Calculated properties

KAg2PSe4 (I-42m), (100) surface, 3.4 Å film / MS0 / valence band maximum below the vacuum level: 5.44 eV
Y2NiZn (Fm-3m), (110) surface, 12.1 Å film / LDA / workfunction: 2.77 eV
Zr3Ta3Si2Ge (P-62m) / r²SCAN+SOC / calculated band gap E_g: 0.00 eV
intermetallic Cu3Sn (P63/mmc), Ti incorporated on the Sn sublattice (Ti_Sn), substitution level 1/6 / HSE06 / density of states within about 0.4 eV of the Fermi energy: 0.283 states/eV per atom
beryllium cadmium zinc sulfide BeCd2ZnS4 (R3m), (11-20)-oriented surface, thickness t = 5.8 Å / HSE06 / E_surf: 0.33 J m⁻²
PbBrI (Pnma), (010) surface, 11.2 Å film / r²SCAN+rVV10 / valence band maximum below the vacuum level: 6.80 eV
K2Sr2Ge2O7 (P-3) / mBEEF / formation enthalpy: -2.26 eV per atom
intermetallic HfNiGa (P-62m), (10-10)-oriented surface, thickness t = 17.6 Å / r²SCAN+SOC / calculated band gap E_g: 0.00 eV